DFT (r2SCAN) run on CoSbTe in P213 finished: modulus of rigidity = 79 GPa, tensile modulus = 188 GPa